DFT results

At the r²SCAN+rVV10 level, 4Hb-TaSe2 (P6_3/mmc) shows a shortest Ta–Se bond length of 2.59 angstrom.

At the r2SCAN level, monoclinic GaLa2N3 (C2/c) shows a shortest Ga–N bond length of 1.91 angstrom and a shortest La–N bond length of 2.46 angstrom.

According to r2SCAN, hexagonal V4CP2 (P-62m) has a shortest V–C bond length of 2.01 angstrom and a shortest V–P bond length of 2.36 angstrom.

At the r2SCAN level, hexagonal Al3Hf3C5 (P6_3/mmc) shows a shortest Al–C bond length of 1.92 angstrom and a shortest Hf–C bond length of 2.27 angstrom.

According to r²SCAN+rVV10, hexagonal TiSe2 (P6_3mc) has a shortest Ti–Se bond length of 2.55 angstrom.

At the r²SCAN+rVV10 level, Ag2HgSnTe4 (I-42m) shows a shortest Ag–Te bond length of 2.75 angstrom, a shortest Sn–Te bond length of 2.79 angstrom and a shortest Hg–Te bond length of 2.85 angstrom.

At the r2SCAN level, HfAl4C4 (P-3m1) shows a shortest Al–C bond length of 1.92 angstrom and a shortest Hf–C bond length of 2.34 angstrom.

At the r²SCAN+U level, Ca6MoO8 (I4/mmm) shows a shortest Mo–O bond length of 2.05 angstrom and a shortest Ca–O bond length of 2.36 angstrom.

According to r²SCAN+rVV10, monoclinic CdLiI3 (C2/m) has a shortest Cd–I bond length of 2.78 angstrom and a shortest Li–I bond length of 2.85 angstrom.

At the r²SCAN+rVV10 level, HgAuSe (C2/m) shows a shortest Au–Se bond length of 2.44 angstrom and a shortest Hg–Se bond length of 2.57 angstrom.

According to r²SCAN+rVV10, rhombohedral Ni2YCa (R3m) has a Ni–Ni nearest-neighbor distance of 2.28 angstrom, a shortest Y–Ni bond length of 2.82 angstrom and a shortest Ca–Ni bond length of 3.01 angstrom.

According to r2SCAN, ZrSnTe (P4/nmm) has a Sn–Sn nearest-neighbor distance of 2.90 angstrom and a shortest Zr–Te bond length of 3.07 angstrom.

According to r2SCAN, Ca2CuFeO3Se (P4/nmm) has a shortest Fe–O bond length of 1.88 angstrom, a shortest Ca–O bond length of 2.22 angstrom and a shortest Cu–Se bond length of 2.49 angstrom.

At the r²SCAN+rVV10 level, 2H-WTe2 shows a shortest W–Te bond length of 2.72 angstrom.

According to r²SCAN+rVV10, Tl3InS2 (C2/m) has a shortest In–S bond length of 2.67 angstrom and a shortest Tl–S bond length of 2.87 angstrom.

At the r2SCAN level, chalcopyrite CuTlS2 shows a shortest Cu–S bond length of 2.30 angstrom and a shortest Tl–S bond length of 2.60 angstrom.

According to r2SCAN, zinc-blende BP (F-43m) has a shortest B–P bond length of 1.96 angstrom.

According to r2SCAN, tetragonal Ag2SrGeSi (I4mm) has a shortest Ge–Si bond length of 2.39 angstrom, a shortest Ag–Si bond length of 2.61 angstrom and a shortest Sr–Ge bond length of 3.33 angstrom.

According to r2SCAN, trigonal Pd2TlSe3 (P-3m1) has a shortest Pd–Se bond length of 2.48 angstrom and a shortest Tl–Pd bond length of 3.01 angstrom.

At the r2SCAN level, α-NaFeO2-type HfSrN2 shows a shortest Hf–N bond length of 2.26 angstrom and a shortest Sr–N bond length of 2.63 angstrom.

According to r2SCAN, tetragonal Mo3Ta3N4 (P4mm) has a shortest Mo–N bond length of 2.13 angstrom and a shortest Ta–N bond length of 2.17 angstrom.

At the r2SCAN level, α-Ga2O3 (R-3c) shows a shortest Ga–O bond length of 1.93 angstrom.

According to r²SCAN+rVV10, rhombohedral ordered CdSe0.2S0.8 (R3m) has a shortest Cd–S bond length of 2.53 angstrom and a shortest Cd–Se bond length of 2.61 angstrom.

According to r2SCAN, triclinic BiY3O7 (P-1) has a shortest Bi–O bond length of 2.05 angstrom and a shortest Y–O bond length of 2.20 angstrom.